Computed values

Compound, Space group, Case, Functional, Result
cadmium sulphide (CdS), R3m, "+2.25% biaxial strain in (0001), no Poisson relaxation", MACE-MPA-0 (machine-learned potential), strain energy per atom 9.153 meV atom⁻¹; direction-averaged in-plane stress σ_ip (positive for tension) 2.359 GPa
SiGe₃, R3m, (0001) in-plane biaxial strain of -3%, MACE-MPA-0 (machine-learned potential), strain energy per atom 22.88 meV atom⁻¹; direction-averaged in-plane stress σ_ip (positive for tension) -5.695 GPa
monoclinic aluminium niobate, C2/m, (001) in-plane biaxial strain of -2%, PET-MAD-S 1.6+D3(BJ) (machine-learned potential), strain energy per atom 11.96 meV atom⁻¹; direction-averaged in-plane stress σ_ip (positive for tension) -8.400 GPa
carbon (C), R-3m, +2.4% [0001] uniaxial strain, vdW-DF-C09, strain energy per atom 0.969 meV atom⁻¹; uniaxial normal stress (compression negative) 1.261 GPa
NaBiHf₂O₆, Imm2, "+2% strain along the [001] axis, no transverse cell relaxation", MACE-MPA-0 (machine-learned potential), strain energy per atom 3.438 meV atom⁻¹; uniaxial normal stress (compression negative) 3.923 GPa
AlGa3P2Sb2, C2, -3% biaxial strain in the (100) plane, r²SCAN, strain energy per atom 16.66 meV atom⁻¹; direction-averaged in-plane stress σ_ip (positive for tension) -3.811 GPa
lithia (Li₂O), Pnma, (001) in-plane biaxial strain of +2.4%, r²SCAN, strain energy per atom 4.964 meV atom⁻¹; direction-averaged in-plane stress σ_ip (positive for tension) 4.178 GPa
CaPd₂AsP₃, Imm2, "+2.4% biaxial strain in (001), no Poisson relaxation", HSE12, strain energy per atom 14.83 meV atom⁻¹; direction-averaged in-plane stress σ_ip (positive for tension) 4.716 GPa
La₂Rh, R-3m, "-2.4% biaxial strain in (0001), no Poisson relaxation", PET-MAD-S 1.6 (machine-learned potential), strain energy per atom 13.14 meV atom⁻¹; direction-averaged in-plane stress σ_ip (positive for tension) -2.920 GPa
CN, Pnnm, (010) in-plane biaxial strain of -4.5%, GGA-PBEsol, strain energy per atom 86.06 meV atom⁻¹; direction-averaged in-plane stress σ_ip (positive for tension) -52.10 GPa
NaLuPo₂, R-3m, +0.8% [11-20] uniaxial strain, r²SCAN, strain energy per atom 0.357 meV atom⁻¹; uniaxial normal stress (compression negative) 0.432 GPa
perovskite potassium magnesium trifluoride, Pm-3m, shear strain of +3.38% between the [001] and [110] directions, OFR2, strain energy per atom 2.176 meV atom⁻¹; shear stress 1.660 GPa